Simulation summary

## SiHCl₂ adsorbed on Si-terminated IrSi(011) (axes b < a < c) carrying 10.2 preadsorbed F per nm², cell cross-section 1.57 nm^2
rev-vdW-DF2 results
remark: the surface itself rearranges; the layer rearranges into a lower form than its reference; the layer has a lower arrangement that the search missed; the search may have missed a lower arrangement of the layer; may include a further rebuilding of the surface
nearest-neighbour Si_ads–Ir_surf distance: 2.36 angstrom
nearest-neighbour H_ads–Ir_surf distance: 1.64 angstrom
longest Cl-Si bond length in the adsorbate: 2.05 angstrom
d(Si–H) in the adsorbate: 1.84 angstrom